Simulation summary

bare monoclinic-phase ZrO2 (-111) substrate, surface Zr atom (bonded to 6 O, and to N of the adsorbate; 1.4 Å below the adsorbate-free surface's top heavy atom) beside intact adsorbed NF3, coverage = 0.75/nm2 by PBEsol ΔSCF on r2SCAN+rVV10 geometries (remark: its lab check passed, but had no case like this; its calibration, in a metal, may not carry over; at best metastable, as a reacted form is lower; less sure for a transition metal in a compound) -> core-level Zr 3d5/2 binding energy (from the vacuum level of the adsorbate-free surface, calibrated to one measured line) 186.46 eV